[DFT-r2SCAN] O vacancy with added N near the SiO2/GaN(1-100) interface, 0.7 Å into the amorphous SiO2 from interface 1 (remark: one site in one model; one charge is only metastable; the defect moves or rebonds away from this site; includes a wider rearrangement of the stack; the same calculation in HSE06 missed its lab check): ε(+2/+1) − E_VBM, GaN = -0.37 eV, ε(+1/0) − E_VBM, GaN = -0.40 eV
[DFT-HSE06] interstitial hydrogen near the interfaces of Si3N4 with the two polar faces of GaN, 3.7 Å into the GaN from interface 1, the Ga face, (0001), of GaN against Si3N4, bonded to 1 N at charge +1, bonded to 2 Ga at charge -1 (remark: one site in one model; its depth differs with its charge; this method missed its lab check): ε(+1/-1) − E_VBM, GaN = 2.83 eV, trap depth below the GaN conduction band edge, +1/-1 transition = 0.38 eV, (+1/-1) charge transition level above the VBM of amorphous Si3N4 = 2.28 eV, EC − Et (+1/-1, a-Si3N4) = 2.17 eV
[DFT-HSE06] O vacancy with 2 N in place of 2 O beside it near the interface of Al2O3 on GaN(0001), 0.8 Å into the amorphous Al2O3 from interface 1, the Ga face, (0001), of GaN against Al2O3 (remark: one site in one model; one charge is only metastable; the defect moves or rebonds away from this site; includes a wider rearrangement of the stack; its depth differs with its charge; this method missed its lab check): ε(0/-1) − E_VBM, GaN = 5.43 eV